Calculated properties

PBEsol ΔSCF on r2SCAN+rVV10 geometries predicts that a surface Al atom (bonded to 3 N, and to C of the adsorbate; 1.8 Å below the adsorbate-free surface's top heavy atom) beside reacted ZnEt2 (split into C2H5Zn (on F) and C2H5 (on Al)) on AlN(0001) with 3/4 ML of F (1 ML = one per top-layer Al atom) (coverage 1.00 per nm²) (remark: its lab check passed, but had no case like this; the slab has an unscreened polarization field; the slab's own field lowers the top's lines by roughly 0.55 eV against the substrate's; other products may be lower) has a binding energy offset of the aluminum 2p3/2 photoemission peak from the substrate's own peak of 0.42 eV. HSE06 ΔSCF on r2SCAN+rVV10 geometries predicts that a surface Al atom (bonded to 6 O; 0.7 Å below the adsorbate-free surface's top heavy atom) beside reacted SF4 (split into F3S (on O) and F (on Al)) on bare α-Al2O3(0001) (coverage 0.73 per nm²) (remark: its lab check passed, but had no case like this; other products may be lower) has a binding energy offset of the aluminum 2p3/2 photoemission peak from the substrate's own peak of -0.14 eV. HSE06 ΔSCF on r2SCAN+rVV10 geometries predicts that an Al atom (in C4H10Al; bonded to 2 C, and to 2 O of the surface) of reacted AlEt3 (split into C4H10Al (on Cu and O) and C2H5O (with O from the slab, with no bond to the surface)) on clean (111) surface of Cu2O (coverage 0.81 per nm²) (remark: not checked against measurements; another termination may be more stable; the surface is metastable, as it has a lower form; other products may be lower) has an Al 2p3/2 core-level shift relative to Al bonded to 3 C in gas-phase AlEt3 of -0.53 eV. r2SCAN ΔSCF on r2SCAN+rVV10 geometries predicts that an Al atom (bonded to 3 C, and to N of the surface) of intact adsorbed AlMe3 on TiN(111) with a complete NH monolayer at the would-be N positions (coverage 1.08 per nm²) (remark: not checked against measurements; an idealized termination; the hole is probably overscreened in this small cell) has a core-level Al 2p3/2 binding-energy shift (relative to Al bonded to 3 C in gaseous AlMe3, after adding the adsorbate-free surface's work function) of -4.23 eV and a final-state (screening) part of the Al 2p3/2 shift (relative to Al bonded to 3 C in gaseous AlMe3, after adding the adsorbate-free surface's work function) of -2.06 eV. r2SCAN ΔSCF on r2SCAN+rVV10 geometries gives an Al atom (in AlCl2; bonded to 2 Cl, and to 2 O of the surface) of reacted AlCl3 (split into AlCl2 (on Ga and O) and Cl (on Ga)) on bare β-Ga2O3(010) (coverage 0.73 per nm²) (remark: not checked against measurements; the surface is metastable, as it has a lower form; other products may be lower) an Al 2p3/2 core-level shift with respect to Al bound to 3 Cl atoms in gaseous AlCl3 of -1.80 eV, an Al 2p3/2 CLS in the initial-state approximation, relative to Al bonded to 3 Cl in an isolated AlCl3 molecule of -0.61 eV and an Al 2p3/2 final-state shift (screening part only) vs. Al bonded to 3 Cl in AlCl3(g) of -1.19 eV. HSE06 ΔSCF on r2SCAN+rVV10 geometries gives an Al atom (bonded to C and 2 Cl, and to O of the surface) of intact adsorbed AlMeCl2 on α-cristobalite SiO2(101) with 2.4 OSiMe3 and 2.4 OH per nm² (coverage 0.61 per nm²) (remark: not checked against measurements; one of several forms of this termination) a core-level Al 2p3/2 binding-energy shift (relative to Al bonded to C and 2 Cl in gaseous AlMeCl2) of -2.18 eV.